Compound	System	Theory	Remark	ΔETS vs. isolated reactants [eV]
α-cristobalite SiO2(101) with 4.9 single silanols per nm²	etch step (*O)3Sn(OH) + HF(g) + H2O(g) → (*O)3SnF + H2O(g) + H2O(g) (HF replacing OH, with H2O as the proton's relay; Sn in place of the reacting Si atom), 1.63 nm² cell	RPBE//r2SCAN+rVV10	r2SCAN+rVV10 missed its lab check on barriers; a barrierless path may exist; a higher saddle may lie on the way; the saddle covers only a later part of the step	-0.62